Calculated properties

r2SCAN+D3(BJ) gives H12CuSnN2O6 in #2 ((100) in-plane biaxial strain of +1.5%) (remark: doubtful) an orientationally averaged effective hole mass (harmonic average) of 2.927 m_0.